First-principles data

| Crystal | Space group | System | Method | Result |
|---|---|---|---|---|
| CaPt6B2 | P6/mmm | - | SevenNet-0 (machine-learned potential) | lowest q = 0 optical phonon frequency ν_opt (minus sign if imaginary) 60.50 cm⁻¹ |
| Mg4CdZnO6 | P2/m | - | DFT-PBEsol | lowest q = 0 optical phonon frequency ν_opt (minus sign if imaginary) 110.4 cm⁻¹; mean high-frequency relative permittivity 3.999; lattice thermal conductivity at 300 K, averaged over x, y and z 4.795 W m⁻¹ K⁻¹; mean phonon thermal conductivity κph at 300 K, excluding phonon-isotope scattering 4.861 W m⁻¹ K⁻¹; polarization-averaged long-wavelength refractive index 2.000 |
| RaS2 | C2/c | -0.8% equibiaxial strain in (001) | DFT-PBEsol | lowest q = 0 optical phonon frequency ν_opt (minus sign if imaginary) 50.36 cm⁻¹ |
| CsAg2ScP2O8 | P-3m1 | - | SevenNet-l3i5 (machine-learned potential) | lowest q = 0 optical phonon frequency ν_opt (minus sign if imaginary) -151.1 cm⁻¹ |
| L12 Fe3Pt | Pm-3m | - | DFT-r2SCAN | lowest q = 0 optical phonon frequency ν_opt (minus sign if imaginary) 117.1 cm⁻¹ |
| HfTi2VN4 | P3m1 | - | DFT-PBEsol | lowest q = 0 optical phonon frequency ν_opt (minus sign if imaginary) 112.2 cm⁻¹; 300 K lattice-scattering resistivity in the basal plane 89.45 μΩ cm; ρph(300 K) along c 34.00 μΩ cm; dimensionless electron–phonon coupling λel-ph 0.676; electron mean free path at 300 K 2.554 nm |
| NaLiTe | F-43m | - | AM05 | lowest q = 0 optical phonon frequency ν_opt (minus sign if imaginary) 167.4 cm⁻¹ |
| RbGeO6I | P312 | - | PBEsol+D3(BJ) | lowest q = 0 optical phonon frequency ν_opt (minus sign if imaginary) 77.92 cm⁻¹; mean high-frequency relative permittivity 3.140; polarization-averaged long-wavelength refractive index 1.772; ne − no -0.262 |